Computed values

| formula | space group | functional | net magnetic moment [μB/atom] |
|---|---|---|---|
| HfCrNO | No. 160 | DFT (LDA) | 0.25 |